DFT results

trigonal Mg7Zr2 (space group P-31m) by r²SCAN => volume per atom 22.8 Å³ per atom
tetragonal HfPd2Si2 (space group I4/mmm) by r²SCAN => volume per atom 15.6 Å³ per atom
Ce5O4N (space group I4/m) by r²SCAN => volume per atom 15.9 Å³ per atom
orthorhombic ScHf5Fe6 (space group Immm) by r²SCAN => volume per atom 15.1 Å³ per atom